Calculations on Fe3 Pt2 [Fdd2, no. 43] with r2SCAN meta-GGA yield a saturation magnetic polarisation J_s of 1.71 T and a spin polarization at the Fermi level of -39 %.

With r²SCAN+rVV10, we obtain for Br8 K2 Np1 Pu1 [P-1, no. 2] a saturation magnetic polarisation J_s of 0.24 T.